First-principles data

Ti<sub>3</sub>Hf<sub>2</sub>C<sub>4</sub>(31-2) surface (#12), slab: large | the study of adsorption in BEEF-vdW (on RPBE's structures) | Bayesian error estimate σ for the adsorption energy of chlorine (BEEF-vdW): 0.25 eV
In<sub>3</sub>ZrMg<sub>2</sub>(131) surface (#65) | the study of adsorption in BEEF-vdW (on RPBE's structures) | Bayesian error estimate σ for the adsorption energy of chlorine (BEEF-vdW): 0.26 eV
Al<sub>5</sub>Ni<sub>2</sub>Hf(001) surface (#139), slab: large | the study of adsorption in BEEF-vdW (on RPBE's structures) | Bayesian error estimate σ for the adsorption energy of chlorine (BEEF-vdW): 0.19 eV
Sn<sub>4</sub>Ti<sub>7</sub>(10-1) surface (#6), slab: large | the study of adsorption in BEEF-vdW (on RPBE's structures) | Bayesian error estimate σ for the adsorption energy of chlorine (BEEF-vdW): 0.22 eV | σ(E<sub>ads</sub>) of OH from the BEEF-vdW ensemble: 0.30 eV | BEEF-vdW ensemble uncertainty in the adsorption energy difference between Cl and OH: 0.13 eV
TaTi<sub>3</sub>C(010) surface (#12) | the study of adsorption in BEEF-vdW (on RPBE's structures) | Bayesian error estimate σ for the adsorption energy of chlorine (BEEF-vdW): 0.19 eV
InMg<sub>9</sub>(0001) surface (#187), slab: large | the study of adsorption in BEEF-vdW (on RPBE's structures) | Bayesian error estimate σ for the adsorption energy of chlorine (BEEF-vdW): 0.26 eV